At the optB88-vdW//r2SCAN+rVV10 level, the reaction [C2F3O2]* + HfCl4 → Cl* + [C2F3O2]HfCl3* at a full inhibitor layer of CF3COOH (bound by CF3COOH → C2O2F3* + ½ H2; 6.3 per nm²) on bare ruthenium(0001) (in-plane cell area 1.57 nm²) (remark: not checked against measurements) shows a ΔE, separated reactants → adsorbed products of -0.47 eV. At the RPBE//rev-vdW-DF2 level, splitting of chemisorbed CH₃NH₂ into adsorbed CH₃NH and a hydrogen adatom on Si-terminated CoSi₂(111) (remark: not checked against measurements) shows a reaction energy for separately adsorbed reactants and products of -0.09 eV. At the r2SCAN+rVV10 level, the etch step (*O)2TiF2 + HCl(g) → (*O)TiClF2 + *OH (HCl breaking the Ti-O back bond; once the site has reacted with 1 HF; Ti in place of the reacting Si atom; the site also has a dative bond to *OH) on α-cristobalite SiO2(101) with 4.9 single silanols per nm² (1.63 nm² cell) (remark: not checked against measurements; other bonds change too) shows an E(product) − E(separated reactants) at the best site found of -0.37 eV. At the r2SCAN+rVV10//rev-vdW-DF2 level, the dissociation of adsorbed CH₃NH to adsorbed CH₃ and NH on Sc/Si-terminated ScSi(010) (c < a < b setting) (remark: not checked against measurements; the program warned about an electronic state) shows a reaction energy for separately adsorbed reactants and products of -0.02 eV. At the rev-vdW-DF2 level, SiHI* dissociation into SiI* and H* on the Si-terminated C49-TiSi₂(021) surface (a < c < b) (remark: not checked against measurements) shows a reaction energy for separately adsorbed reactants and products of -0.48 eV. At the r2SCAN+rVV10 level, the reaction C2H5* → H* + C2H4(g) (β-hydride elimination; the group's β H atom goes to a surface Ge atom that is two bonds from its site) at the two atoms of one dimer (Ge-C2H5 and Ge-H) on Ge(001)-(2×1) with no spectator adsorbates around the reaction site (in-plane supercell area 2.56 nm²) (remark: not checked against measurements) shows a ΔE_rxn (separated products) of 1.97 eV, a pre-desorption reaction energy (to adsorbed products) of 1.28 eV and an energy needed to release the adsorbed product into the gas phase of 0.69 eV. According to r2SCAN+rVV10//rev-vdW-DF2, the reaction Ni(CH3CH(CH3)NC(CH3)NC(CH3)CH3)(iPr-amd)* → Ni(iPr-amd)* + CH3CH(CH3)NC(CH3)NC(CH3)CH3* on Al/Ni-terminated NiAl(110) (iPr-amd: N,N'-diisopropylacetamidinate) (remark: this method puts whole depositions too far uphill) has a reaction energy for separately adsorbed reactants and products of -0.30 eV. According to rev-vdW-DF2//r2SCAN+rVV10, the reaction AsCl3(g) → AsCl2* + Cl* (dissociative adsorption) at the two atoms of one dimer (bare Si and bare Si) on otherwise Cl-covered Si(001)-2×1 (2.36 nm² cell) (remark: not checked against measurements) has an overall reaction energy, from the separated reactants to the product of -2.54 eV. At the rev-vdW-DF2 level, the adsorbate reaction BF* + H* ⟶ HF* + B* on the (321) surface of molybdenum (remark: not checked against measurements) shows a reaction energy for separately adsorbed reactants and products of 1.67 eV. According to r2SCAN+rVV10, the reaction O-[C6H11]* + Hf(NMe2)4 → O-Hf(NMe2)3* + [C6H11]NMe2 (Hf(NMe2)4 = tetrakis(dimethylamido)hafnium) at a full inhibitor layer of 3-hexyne (bound by hexyne + H* → C6H11*; 2.8 per nm²) on Cu₂O(100) with 5.6×10¹⁴ cm⁻² bridging OH (copper native oxide model) (in-plane cell area 1.43 nm²) (remark: not checked against measurements) has a ΔE, separated reactants → adsorbed products of 1.99 eV and a ΔE, separated reactants → separated products of -0.67 eV. At the PBE0-D3(BJ) on r2SCAN+rVV10 geometries level, the reaction Sc-O + H2O → Sc-OH + H-O of one molecule with one Sc-O bond in amorphous Sc2O3 (at one 2.31 Å bond picked as typical, with the attacked Sc bonded to 7 O, and the leaving O to 4 Sc at angles of 90°, 100° and 132° to the bond) (remark: the same calculation in r2SCAN+rVV10 missed its lab check on reaction energies; a learned potential made the glass; other bonds change too; the search is unsure in glasses with a metal) shows a reaction energy ΔE referenced to the isolated molecule and the bare glass, negative if favorable of 1.09 eV. According to optB88-vdW//r2SCAN+rVV10, the reaction [C4H12NSi]H* + MoCl5 → [C4H12NSi]MoCl4* + HCl at a full inhibitor layer of bis(dimethylamino)dimethylsilane (bound by SiMe2(NMe2)2 + 2 H* → SiC4H13N* + C2H7N; 2.0 per nm²), less one molecule per cell, on amorphous WO₃ surface bearing 4.1 OH groups per square nanometer, a model of the native oxide on W metal (in-plane cell area 1.46 nm²) (remark: not checked against measurements; one patch of a glass that a learned potential made) has a ΔE, separated reactants → adsorbed products of 0.81 eV and a ΔE, separated reactants → separated products of 1.40 eV. According to r2SCAN+rVV10, the reaction H(g) + H* → H2(g) (abstraction by a radical) at a surface Si atom at a step's edge on hydrogen-covered (000-1) face of 4H-SiC with bilayer-high surface steps (in-plane supercell area 2.62 nm²) (remark: not checked against measurements) has an energy of reaction between isolated reactants and isolated products of -0.77 eV. At the RPBE//rev-vdW-DF2 level, the reaction cyclo[CCHCHCHCHCH]* → cyclo[CCCHCHCHCH]* + H* on Mo/Si-terminated tetragonal MoSi2(110) (remark: not checked against measurements) shows a reaction energy for separately adsorbed reactants and products of -0.47 eV. According to optB88-vdW//r2SCAN+rVV10, the reaction N-H* + HfCp(OMe)3 → N-Hf(C5H5)(OMe)2* + MeOH (HfCp(OMe)3 = (cyclopentadienyl)trimethoxohafnium) on AlN(0001) with 75% of the surface Al atoms bearing NH₂ and 25% bearing NH₃ (in-plane cell area 1.00 nm²) (remark: not checked against measurements; the polar slab has an unscreened field) has a ΔE, separated reactants → adsorbed products of -0.35 eV, a ΔE, separated reactants → separated products of -0.17 eV and an energy cost of desorbing the volatile by-product of 0.18 eV. At the optB88-vdW//rev-vdW-DF2 level, W(C₂H₅)F₂* dissociation to W(C₂H₅)F* + F* at the (110) surface of tungsten (remark: this method puts whole depositions too far uphill) shows a reaction energy for separately adsorbed reactants and products of -0.06 eV. At the r2SCAN+rVV10//rev-vdW-DF2 level, Ni(CO)₃* → Ni(CO)₂* + CO* on Si-terminated NiSi₂(111) (remark: this method puts whole depositions too far uphill) shows a reaction energy for separately adsorbed reactants and products of 0.37 eV. At the rev-vdW-DF2 level, SiC* ⟶ C* + Si* on RuAl(100) with Al termination (remark: not checked against measurements) shows a reaction energy for separately adsorbed reactants and products of 0.32 eV. At the optB88-vdW//rev-vdW-DF2 level, the reaction [CH3][N]1[SiH]2[N]([CH3])[C]12[CH3]* → cyclo[C(CH3)(NCH3)N(CH3)SiH]* on Ir(111) (remark: not checked against measurements; a pose with a barely broken bond is lower; a bond is so stretched that an adsorbate may be little more than its pieces) shows a reaction energy for separately adsorbed reactants and products of 0.45 eV. According to RPBE//rev-vdW-DF2, the reaction cyclo[CH2CH2CH2CH2CH2CH]* → cyclo[CH2CH2CH2CH2CHCH]* + H* on Mo/N-terminated β-Mo2N(001) (remark: not checked against measurements) has a reaction energy for separately adsorbed reactants and products of 0.27 eV. At the optB88-vdW//rev-vdW-DF2 level, CH₃N(C)CH₂C(CH₂)O* dissociation to CH₃N(C)CH₂C(CH)O* + H* at the (111) surface of nickel (remark: not checked against measurements) shows a reaction energy for separately adsorbed reactants and products of 0.08 eV. According to RPBE//rev-vdW-DF2, CH₂C(CH)CH₂(a) → CH₂CCH₂(a) + CH(a) at the Si-terminated WSi₂(112) surface, tetragonal polymorph (remark: not checked against measurements; the surface itself rearranges) has a reaction energy for separately adsorbed reactants and products of 0.06 eV. At the r2SCAN+rVV10//rev-vdW-DF2 level, *Al(CH₃)Cl₂ → *Al(CH₃)Cl + *Cl on theta-CuAl₂(001) (Al-terminated) (remark: this method puts whole depositions too far uphill) shows a reaction energy for separately adsorbed reactants and products of 0.11 eV. At the RPBE//rev-vdW-DF2 level, the elementary step cyclo[CH(O)CH₂CH₂CHCHCH₂CH₂CH]* → 1,5-COD* + O* over Rh(211) (cod: 1,5-cyclooctadiene) (remark: not checked against measurements) shows a reaction energy for separately adsorbed reactants and products of -0.93 eV.